First-principles data

At the r²SCAN level, the (100) facet of half-Heusler PdYSb [F-43m] (remark: on (100), next to Pd) shows an Ea(H2* dissociation, r2SCAN) of 0.23 eV, a H2 dissociation TS energy (r2SCAN) of -0.03 eV and an energy of dissociatively adsorbed H2 with adjacent fragments, using the r²SCAN functional of -0.10 eV.
According to r²SCAN, the (01-18) surface of YMgNiBi2 [R3m] (remark: on the first side of (01−18), next to Ni) has an Ea(H2* dissociation, r2SCAN) of 0.20 eV, a H2 dissociation TS energy (r2SCAN) of -0.32 eV and an energy of dissociatively adsorbed H2 with adjacent fragments, using the r²SCAN functional of -0.38 eV.
According to r²SCAN, the (130) facet of InSr4O5 [I4] (remark: on (130), nearest to O and Sr) has an Ea(H2* dissociation, r2SCAN) of 0.08 eV and a H2 dissociation TS energy (r2SCAN) of -0.02 eV.
According to r²SCAN, the (112) facet of SnZn3Cu2Ni2 [P-4m2] (remark: on (112), next to Ni) has an Ea(H2* dissociation, r2SCAN) of 0.07 eV and a H2 dissociation TS energy (r2SCAN) of -0.11 eV.
According to r²SCAN, the (001) facet of BiRh2Sb [P2_1/m] (remark: on (001), next to Rh) has an Ea(H2* dissociation, r2SCAN) of 0.10 eV, a H2 dissociation TS energy (r2SCAN) of -0.10 eV and an energy of dissociatively adsorbed H2 with adjacent fragments, using the r²SCAN functional of -0.15 eV.
At the r²SCAN level, the (001) facet of W3KTe3 [Pnma] (remark: on (001), next to W) shows an Ea(H2* dissociation, r2SCAN) of 2.21 eV, a dissociative adsorption barrier of gas-phase H2 (r2SCAN) of 2.13 eV, an energy of dissociatively adsorbed H2 with adjacent fragments, using the r²SCAN functional of 2.12 eV and a H2 dissociation TS energy (r2SCAN) of 2.13 eV.
At the r²SCAN level, the (11-20) surface of LiNiSn [P63/mmc] (remark: on (11−20), next to Ni) shows an Ea(H2* dissociation, r2SCAN) of 0.04 eV.
According to r²SCAN, the (32-1) surface of NbCu2Au15In2 [C2/m] (remark: on (32−1), next to Au and Nb) has an Ea(H2* dissociation, r2SCAN) of 0.29 eV, a H2 dissociation TS energy (r2SCAN) of -0.27 eV and an energy of dissociatively adsorbed H2 with adjacent fragments, using the r²SCAN functional of -0.37 eV.